Calculated properties

According to r²SCAN+rVV10 shifted to the HSE06 gap, monoclinic C6H4BrHgNO2 [C2/c] has a static refractive index n(0) of 1.88, a high-frequency dielectric constant of 3.53, an index of refraction n for 589 nm light of 1.93, a birefringence in the long-wavelength limit of 0.159, a double refraction for 589 nm light of 0.173 and an Abbe value of 23.